DFT results

H at the Σ17 (530)[001] symmetric tilt grain boundary in bcc Mo (1.15 solute atoms per nm²) was studied in r²SCAN (remark: this method missed its lab check), where its segregation energy from its most stable site in bulk Mo (negative if bound) (most stable site) equals -0.81 eV.
a 5-layer stack of GaS in AbbA BccB AbbA BccB AbbA stacking (sites lettered from the bottom, anions in capitals) was studied in LDA (remark: not checked against measurements), where its mean electrostatic potential at layer 2's atoms minus layer 1's (from the bottom) equals -18.2 mV, its mean electrostatic potential at layer 3's atoms minus layer 2's (from the bottom) equals 24.6 mV, its mean electrostatic potential at layer 4's atoms minus layer 3's (from the bottom) equals -24.6 mV and its mean electrostatic potential at layer 5's atoms minus layer 4's (from the bottom) equals 18.2 mV.
Within rev-vdW-DF2, adsorbed C2H2 on the Si-terminated (011) surface of MnP-type RhSi (axis convention b < a < c) is found to have a shortest bond from adsorbate C to surface Si of 1.88 Å, a shortest bond from adsorbate C to surface Rh of 2.27 Å, a C-H bond length within the adsorbate of 1.10 Å and a C-C bond length within the adsorbate of 1.41 Å.
Within ωB97X-D3(BJ), the pre-reaction complex of the gas-phase silylation ScBr3 + SiH2Cl2 → Sc(SiHCl2)Br2 + HBr (singlet) is found to have an entropy at 298 K and 1 bar relative to the separated reactants of -152.2 J/(mol K), a Sc-Cl distance (additional bond between the two reactants) of 2.56 Å, a Sc-Cl Mayer bond order (additional bond between the two reactants) of 0.42 and a total Hirshfeld charge on the first reactant's atoms of -0.25 e.
Within HSE06-D3(BJ)//r²SCAN+rVV10, the reaction ZrCl4* → Zr vacancy + ZrCl4(g) at a top Zr atom (originally bonded to 6 F) on beta-ZrF4 (100) (1.54 nm² cell) (remark: not checked against measurements; a state may be metastable) is found to have a desorption energy of the etch product of 2.06 eV.
Within r²SCAN, Rb2LaNb2O7 in Cmcm (r2SCAN structure, axes c < b < a) is found to have a ballistic conductance per area (across the (111) plane) of 0.188 ×10¹⁵ S/m².
TiO2 (rutile) ((100) film at +3% biaxial strain, space group Pnn2, the ideal rutile cell's axes, single domain at 0 K and fixed strain) was studied in PBEsol (remark: the same calculation in r2SCAN+rVV10 missed its lab check; the cell is polar, so this may be a frozen ferroelectric's response; undoped rutile TiO2 comes out much too soft), where its permittivity between fields of ±1 MV/cm (normal to the film) equals 108, its polarization induced by 1 MV/cm (normal to the film) equals 9.44 μC/cm² and its energy density stored at 1 MV/cm (normal to the film) equals 4.80 J/cm³.
A C_O center in low quartz (SiO2) (charge -1, spin 1/2, about C1 symmetry, nucleus: Si with 3 O at 1.65 to 1.66 Å and 1 C at 1.74 Å, 1.74 Å from the atom with the most spin) was studied in DD-PBE0 on HSE06 geometries (remark: the isotropic part lacks core polarization), where its isotropic ²⁹Si hyperfine coupling a equals 49.1 MHz and its axial ²⁹Si hyperfine coupling b (A∥ = a + 2b) equals -3.75 MHz.